Calculated properties

Formula & Symmetry & Theory & Remark & Highest-frequency Γ mode without LO–TO splitting [cm^-1] \\
\hline
Hg3Mg2PbSe3Te3 & #8 & HSE06 hybrid DFT & without LO-TO splitting & 270 \\